Simulation summary

r²SCAN with HSE06 band edges predicts that a Co-on-Cu substitution in Cu₂InAlSe₄ (I4̄2m) (remark: further charges may be stable) has a (+/0) CTL above the VBM of 0.95 eV and a (+/0) CTL below the CBM of 0.23 eV.
r²SCAN+rVV10 with HSE06 band edges predicts that H in an interstitial position in Ca₅Sn₂As₆ (Pbam) has a (+/-) CTL above the VBM of 0.69 eV and a (+/-) CTL below the CBM of 0.11 eV.
r²SCAN+rVV10 with HSE06 band edges gives a Fe-on-Sr substitution in Sr₆SeS₅ (C2/m) (8j site at (0.25, 0.33, 0.75)) a (+/0) CTL above the VBM of 1.22 eV, a (+/0) CTL below the CBM of 2.14 eV, a (0/-) CTL above the VBM of 2.77 eV and a (0/-) CTL below the CBM of 0.58 eV.
r2SCAN meta-GGA gives a Li-on-Ga substitution complexed with a Zn-on-Ga substitution in GaN a (-/2-) CTL above the VBM of 0.61 eV and a (2-/3-) CTL above the VBM of 1.55 eV.
DD-RSH-CAM predicts that a vacancy on the O sublattice in Ba₆SrZr(BO₃)₆ (R3̄) (Wyck. 18f, x/a = 0.01, y/b = 0.26, z/c = 0.2) has a (2+/0) CTL above the VBM of 5.32 eV, a (2+/0) CTL below the CBM of 2.65 eV, a (0/-) CTL above the VBM of 6.81 eV, a (0/-) CTL below the CBM of 1.16 eV, a (-/2-) CTL above the VBM of 7.91 eV and a (-/2-) CTL below the CBM of 0.05 eV.
r²SCAN+rVV10 with HSE06 band edges predicts that Fe on Sm's site in NaSmSe2 (R-3m) (remark: 4f levels left out) has a (+/0) CTL above the VBM of 0.23 eV, a (+/0) CTL below the CBM of 2.31 eV, a (0/-) CTL above the VBM of 1.37 eV and a (0/-) CTL below the CBM of 1.17 eV.
HSE06 hybrid DFT gives a N-on-O substitution in RbTiO(PO₄) (Pna2₁) (site at 0.11 0.81 0.53, multiplicity 4, Wyckoff letter a) a (3+/2+) CTL above the VBM of 0.53 eV, a (3+/2+) CTL below the CBM of 4.26 eV, a (0/-) CTL above the VBM of 2.32 eV and a (0/-) CTL below the CBM of 2.47 eV.
r²SCAN with HSE06 band edges predicts that a vacancy on the Se sublattice in Zn₃BeSe₄ (I4̄2m) has a (2+/0) CTL above the VBM of 1.25 eV, a (2+/0) CTL below the CBM of 1.73 eV, a (0/2-) CTL above the VBM of 2.57 eV and a (0/2-) CTL below the CBM of 0.40 eV.
DD-RSH-CAM predicts that a vacancy on the Sb sublattice in half-Heusler ZrRhSb has a (2-/3-) CTL above the VBM of 1.24 eV and a (2-/3-) CTL below the CBM of 0.13 eV.
r²SCAN with HSE06 band edges predicts that a vacancy on the Cd sublattice in CdSiAsP (Cc) has a (2+/0) CTL above the VBM of 0.14 eV, a (2+/0) CTL below the CBM of 1.67 eV, a (0/-) CTL above the VBM of 0.18 eV, a (0/-) CTL below the CBM of 1.64 eV, a (-/2-) CTL above the VBM of 0.21 eV and a (-/2-) CTL below the CBM of 1.60 eV.
r²SCAN with HSE06 band edges predicts that a vacancy on the Na sublattice in RbNaZn₂P₂ (P3̄m1) has a (0/-) CTL above the VBM of 0.04 eV and a (0/-) CTL below the CBM of 1.57 eV.
HSE06 hybrid DFT predicts that antisite Zr on the Zn sublattice in wurtsalt ZnZrN₂ (P3m1) (remark: further charges may be stable) has a (2+/+) CTL above the VBM of 2.67 eV and a (2+/+) CTL below the CBM of 0.54 eV.
HSE06 hybrid DFT predicts that interstitial Se in Zn4SeS3 (P-43m) has a (2+/+) CTL above the VBM of 0.36 eV, a (2+/+) CTL below the CBM of 2.70 eV, a (+/0) CTL above the VBM of 0.57 eV and a (+/0) CTL below the CBM of 2.49 eV.
DD-RSH-CAM predicts that a vacancy on the Ba sublattice in BaPr₂Sc₂O₇ (P4₂/mnm) (remark: further charges may be stable; 4f levels left out) has a (2+/+) CTL above the VBM of 0.68 eV, a (2+/+) CTL below the CBM of 5.72 eV, a (+/-) CTL above the VBM of 1.08 eV, a (+/-) CTL below the CBM of 5.32 eV, a (-/2-) CTL above the VBM of 1.93 eV and a (-/2-) CTL below the CBM of 4.47 eV.
r²SCAN with HSE06 band edges predicts that interstitial H in RbGaCr2O8 (C2/m) has a (+/0) CTL above the VBM of 2.24 eV, a (+/0) CTL below the CBM of 1.52 eV, a (0/-) CTL above the VBM of 3.34 eV and a (0/-) CTL below the CBM of 0.42 eV.
HSE06 hybrid DFT predicts that interstitial F in CsBF4 (Pnma) has a (+/0) CTL above the VBM of 0.48 eV, a (+/0) CTL below the CBM of 9.56 eV, a (0/-) CTL above the VBM of 3.64 eV and a (0/-) CTL below the CBM of 6.40 eV.
HSE06 hybrid DFT gives a vacancy on the As sublattice in Ba₃(BO₃)As (P6₃/mmc) (remark: further charges may be stable) a (2+/+) CTL above the VBM of 0.80 eV, a (2+/+) CTL below the CBM of 1.50 eV, a (+/0) CTL above the VBM of 2.23 eV and a (+/0) CTL below the CBM of 0.06 eV.
r²SCAN with HSE06 band edges predicts that a F-on-O substitution in Sr₇Hf(BO₃)₆ (R3̄) (Wyck. 18f, x/a = 0.01, y/b = 0.74, z/c = 0.8) (remark: further charges may be stable) has a (+/-) CTL above the VBM of 4.75 eV and a (+/-) CTL below the CBM of 1.38 eV.
r²SCAN with HSE06 band edges gives Al on Si's site in Tb3CuSiSe7 (P63) (remark: 4f levels left out) a (0/-) CTL above the VBM of 0.04 eV and a (0/-) CTL below the CBM of 2.31 eV.
HSE06 hybrid DFT predicts that a vacancy on the Cd sublattice in ordered CdTe₀.₂₅Se₀.₇₅ (P4̄3m) (remark: further charges may be stable) has a (2+/0) CTL above the VBM of 0.48 eV, a (2+/0) CTL below the CBM of 0.94 eV, a (0/2-) CTL above the VBM of 0.77 eV and a (0/2-) CTL below the CBM of 0.65 eV.
HSE06 hybrid DFT gives a vacancy on the Cu sublattice in Cu₂BeSiTe₄ (I4̄2m) a (0/-) CTL above the VBM of 0.04 eV and a (0/-) CTL below the CBM of 0.78 eV.
r2SCAN meta-GGA gives an As-on-Si substitution complexed with H in an interstitial position in α-quartz SiO₂ (remark: As_Si–H_i(+2) is lower with its parts further apart) a (2+/0) CTL above the VBM of 1.15 eV.
HSE06 hybrid DFT gives a La-on-Al substitution complexed with a Zn-on-Al substitution in corundum (Al₂O₃) a (+/0) CTL above the VBM of 0.69 eV, a (+/0) CTL below the CBM of 7.42 eV, a (0/-) CTL above the VBM of 1.66 eV and a (0/-) CTL below the CBM of 6.44 eV.
r²SCAN with HSE06 band edges gives a S-on-P substitution in AlSiP₃ (Pnma) (Wyckoff site 4c, atomic coordinates 0.11, 0.25, 0.09) a (+/0) CTL above the VBM of 0.86 eV and a (+/0) CTL below the CBM of 0.01 eV.
r²SCAN with HSE06 band edges predicts that a Fe-on-Ta substitution in BaTa₂O₆ (P3̄1m) has a (+/0) CTL above the VBM of 0.61 eV, a (+/0) CTL below the CBM of 5.32 eV, a (0/-) CTL above the VBM of 2.40 eV, a (0/-) CTL below the CBM of 3.53 eV, a (-/2-) CTL above the VBM of 2.89 eV and a (-/2-) CTL below the CBM of 3.04 eV.
HSE06 hybrid DFT predicts that a Dy-on-Sr substitution in SrCuScS₃ (Cmcm) (remark: 4f levels left out) has a (+/0) CTL above the VBM of 1.85 eV and a (+/0) CTL below the CBM of 0.04 eV.
r²SCAN with HSE06 band edges gives an As-on-Ge substitution in Ba₂Ge (Pnma) (remark: further charges may be stable) a (+/0) CTL above the VBM of 0.31 eV and a (+/0) CTL below the CBM of 0.00 eV.
HSE06 hybrid DFT gives a vacancy on the B sublattice in h-BN a (2-/3-) CTL above the VBM of 4.19 eV and a (2-/3-) CTL below the CBM of 1.32 eV.
r²SCAN with HSE06 band edges predicts that antisite Ti on the Mg sublattice in tetragonal Mg₂TiO₄ (site at 0 0.25 0, multiplicity 4, Wyckoff letter a) has a (2+/+) CTL above the VBM of 3.79 eV, a (2+/+) CTL below the CBM of 1.44 eV, a (+/0) CTL above the VBM of 4.26 eV, a (+/0) CTL below the CBM of 0.98 eV, a (0/-) CTL above the VBM of 4.56 eV and a (0/-) CTL below the CBM of 0.68 eV.
HSE06 hybrid DFT predicts that a Na-on-Zn substitution complexed with a vacancy on the O sublattice in ZnO has a (+/-) CTL above the VBM of 2.16 eV and a (+/-) CTL below the CBM of 0.37 eV.
DD-RSH-CAM gives a N-on-Te substitution in CaAgSbTe₃ (P2₁/m) (at (0.58, 0.25, 0.34) on a 2e lattice site) a (0/-) CTL above the VBM of 0.00 eV and a (0/-) CTL below the CBM of 1.23 eV.
HSE06 hybrid DFT predicts that a C-on-As substitution in ordered In₀.₂₅Ga₀.₇₅As (P4̄3m) has a (0/-) CTL above the VBM of 0.03 eV and a (0/-) CTL below the CBM of 0.97 eV.